First-principles data

rhombohedral In5N4 (space group R-3m) by rVV10 => energy of formation 0.27 eV/atom